IrSi in #62, 0.2 at% Si above stoichiometry by PBEsol + dilute-defect thermodynamics (remark: the same calculation in r2SCAN missed its lab check on diffusion in compounds; the perfect crystal would probably distort at 0 K; a lower path may exist; the crystal distorts easily, so it may depend on the cell; may not be converged with the cell's size) → effective activation energy of Ir vacancy diffusion along the c axis at 300 °C (formation + migration) 3.26 eV, effective activation energy of Si vacancy diffusion along the c axis at 300 °C (formation + migration) 5.20 eV, effective activation energy for diffusion along c via the Ir antisite-vacancy pair at 300 °C (formation + migration) 9.80 eV, effective activation energy for diffusion along c via the Si antisite-vacancy pair at 300 °C (formation + migration) 3.22 eV, effective activation energy for divacancy-mediated diffusion along the c axis at 300 °C (formation + migration) 5.17 eV, E_a,eff for Ir_i-mediated diffusion along [001] at 300 °C (formation + migration) 5.59 eV